First-principles data

the calcium aluminum oxide CaAl₂O₄ (P6₃) was studied in r2SCAN, where its Ca phonon band center equals 201 cm⁻¹, its Al phonon band center equals 487 cm⁻¹ and its O phonon band center equals 477 cm⁻¹.